GeHfN8Si4 [Pm]
functional: GFN1-xTB (tight binding)
remark: doubtful: the cell and its end members may not have kept one structure
energy of mixing ΔE_mix (reference states: GeSi2N4 and HfSi2N4, both in space group Pm): -103.8 meV/atom